DFT results

PBEsol gives the (11-20) surface of LaYO3 in P3m1 (3.8 Å film) an E_vac − E_VBM of 4.4 eV.

PBEsol gives the (11-20) surface of SrAl2Si2 in P-3m1 (6.3 Å film) a surface energy per unit area of 1.0 J m-2.